Calculated properties

We ran a collision-limit estimate on PBE0-D3(BJ) on the gas-phase reaction SrCl2 → SrCl + Cl (remark: not checked against measurements) and found that its upper-bound log10 k(p→∞) at 200 °C, with k in s⁻¹ is -35.7, its upper-bound log10 k(p→∞) at 300 °C, with k in s⁻¹ is -26.7 and its upper-bound log10 k(p→∞) at 400 °C, with k in s⁻¹ is -20.4. When the gas-phase reaction [Lu(NMe2)3]2 → 2 Lu(NMe2)3 is calculated with a collision-limit estimate on ωB97M-V//PBE0-D3(BJ) (remark: not checked against measurements), the upper-bound log10 k(p→∞) at 200 °C, with k in s⁻¹ is -11.2, the upper-bound log10 k(p→∞) at 300 °C, with k in s⁻¹ is -5.8 and the upper-bound log10 k(p→∞) at 400 °C, with k in s⁻¹ is -2.1. When the gas-phase reaction Sn(allyl)Cl3 → SnCl3 + allyl is calculated with a collision-limit estimate on CCSD(T)//PBE0-D3(BJ) (remark: not checked against measurements; the program warned about an electronic state), the upper-bound log10 k(p→∞) at 200 °C, with k in s⁻¹ is -6.5, the upper-bound log10 k(p→∞) at 300 °C, with k in s⁻¹ is -2.1 and the upper-bound log10 k(p→∞) at 400 °C, with k in s⁻¹ is 1.0. We ran a collision-limit estimate on r2SCAN-D4//PBE0-D3(BJ) on the gas-phase reaction AlH2(NCO) → AlH2 + NCO (remark: not checked against measurements) and found that its upper-bound log10 k(p→∞) at 200 °C, with k in s⁻¹ is -37.4, its upper-bound log10 k(p→∞) at 300 °C, with k in s⁻¹ is -27.7 and its upper-bound log10 k(p→∞) at 400 °C, with k in s⁻¹ is -20.9. We ran a collision-limit estimate on CCSD(T)//PBE0-D3(BJ) on the gas-phase reaction Pb(OH)4 → Pb(OH)3 + OH (remark: not checked against measurements) and found that its upper-bound log10 k(p→∞) at 200 °C, with k in s⁻¹ is -9.8, its upper-bound log10 k(p→∞) at 300 °C, with k in s⁻¹ is -5.0 and its upper-bound log10 k(p→∞) at 400 °C, with k in s⁻¹ is -1.6. We ran a collision-limit estimate on ωB97M(2)//PBE0-D3(BJ) on the gas-phase reaction MnCp(CO)2(SMe2) → MnCp(CO)(SMe2) + CO (remark: not checked against measurements; far from the other functionals) and found that its upper-bound log10 k(p→∞) at 200 °C, with k in s⁻¹ is -11.9, its upper-bound log10 k(p→∞) at 300 °C, with k in s⁻¹ is -6.5 and its upper-bound log10 k(p→∞) at 400 °C, with k in s⁻¹ is -2.6. We ran a collision-limit estimate on ωB97M-V//PBE0-D3(BJ) on the gas-phase reaction PMe2(NHtBu) → PMe2 + NHtBu (remark: not checked against measurements) and found that its upper-bound log10 k(p→∞) at 200 °C, with k in s⁻¹ is -15.6, its upper-bound log10 k(p→∞) at 300 °C, with k in s⁻¹ is -9.4 and its upper-bound log10 k(p→∞) at 400 °C, with k in s⁻¹ is -5.0. We ran a collision-limit estimate on ωB97M-V//PBE0-D3(BJ) on the gas-phase reaction [ZnHEt]2 → 2 ZnHEt (remark: not checked against measurements; at the collision or kT/h limit) and found that its upper-bound log10 k(p→∞) at 200 °C, with k in s⁻¹ is 13.0. We ran a collision-limit estimate on r2SCAN-D4//PBE0-D3(BJ) on the gas-phase reaction BiPh3 → BiPh2 + Ph (remark: not checked against measurements) and found that its upper-bound log10 k(p→∞) at 200 °C, with k in s⁻¹ is -5.2, its upper-bound log10 k(p→∞) at 300 °C, with k in s⁻¹ is -0.7 and its upper-bound log10 k(p→∞) at 400 °C, with k in s⁻¹ is 2.4. When the gas-phase reaction Ni(CO)3(SMe2) → Ni(CO)3 + Me2S is calculated with a collision-limit estimate on ωB97M-V//PBE0-D3(BJ) (remark: not checked against measurements), the upper-bound log10 k(p→∞) at 200 °C, with k in s⁻¹ is 10.2, the upper-bound log10 k(p→∞) at 300 °C, with k in s⁻¹ is 11.6 and the upper-bound log10 k(p→∞) at 400 °C, with k in s⁻¹ is 12.6. We ran a collision-limit estimate on PBE0-D3(BJ) on the gas-phase reaction [Cd(NEt2)2]2 → 2 Cd(NEt2)2 (remark: not checked against measurements) and found that its upper-bound log10 k(p→∞) at 200 °C, with k in s⁻¹ is 6.9, its upper-bound log10 k(p→∞) at 300 °C, with k in s⁻¹ is 9.4 and its upper-bound log10 k(p→∞) at 400 °C, with k in s⁻¹ is 11.1. We ran a collision-limit estimate on ωB97M-V//PBE0-D3(BJ) on the gas-phase reaction TaF5(OH2) → TaF5 + H2O (remark: not checked against measurements) and found that its upper-bound log10 k(p→∞) at 200 °C, with k in s⁻¹ is 6.9, its upper-bound log10 k(p→∞) at 300 °C, with k in s⁻¹ is 8.5 and its upper-bound log10 k(p→∞) at 400 °C, with k in s⁻¹ is 9.6.